Simulation summary

At the PBEsol level, Rh_2/θ-TaN(0001) with 1 ML NH occupying the next N sites (lowest form found, unreacted with the surface) (remark: the same calculation in r2SCAN+rVV10 missed its lab check; a much lower form counts as reacted only by a slightly stretched bond; the intact adatom is only metastable; rests on an intact structure that is metastable against reacting with the surface; an idealized termination; the flat form isn't level) shows an E_b/n relative to isolated adatoms (positive = attractive) of 0.42 eV and a reaction energy for cluster(N) → cluster(N−1) + isolated adatom, all adsorbed of 0.84 eV.